Simulation summary

r2SCAN+rVV10 predicts that Eu-doped polar orthorhombic HfO2 (Pca2₁) with Eu on 18.8% of cation sites and charge-compensating vacancies on 4.69% of O sites (mechanically free, single Hf26Eu6O61 SQS, monodomain, long axis as 1, polarization as 3, sign of P taken from the fluorite reference) (remark: not checked against measurements; the polar phase is strongly distorted; a more distorted form of the stress-free polar phase is lower) has a d31 of 3.6 pm/V, a d32 of -1.6 pm/V, a d15 of 5.0 pm/V and a d24 of 9.0 pm/V.